Within HSE06, the (110) surface of Co3Pt5 [P4/mmm] (9.5 Å film) (remark: doubtful: it includes the strain energy of another functional's geometry) is found to have an E_surf of 1.94 J/m2. the Al3 V2(100) surface [P4/m, no. 83] (slab thickness = 9.0 Å) was studied in SevenNet-l3i5 (machine-learned potential), where its E_surf equals 2.13 J/m2. the Pd5 Sc4 Y1(101) surface [P4/mmm, no. 123] (slab thickness = 13.0 Å) was studied in MACE-MPA-0 (machine-learned potential), where its E_surf equals 1.34 J/m2. the As1 Ca1 F1 Ru1(101) surface [P4/nmm, no. 129] (slab thickness = 10.8 Å) was studied in GAM (remark: doubtful: it includes the strain energy of another functional's geometry), where its E_surf equals 0.88 J/m2. the Al1 O1 Zr6(112̄0) surface [R3̄, no. 148] (slab thickness = 4.2 Å) was studied in r2SCAN+SOC (remark: doubtful: it includes the strain energy of another functional's geometry), where its E_surf equals 1.99 J/m2. Within r2SCAN+rVV10, the Br3 Fe1 Tl1(001) surface [Pnma, no. 62] (slab thickness = 22.6 Å) (remark: doubtful: it includes the strain energy of another functional's geometry) is found to have an E_surf of 0.22 J/m2. Within r2SCAN, the As1 Ni1 O4(110) surface [I4₁md, no. 109] (slab thickness = 13.2 Å) is found to have an E_surf of 0.77 J/m2. the Ga1 Mo1 Ta2(110) surface [P4/mmm, no. 123] (slab thickness = 4.7 Å) was studied in r2SCAN+SOC, where its E_surf equals 2.08 J/m2.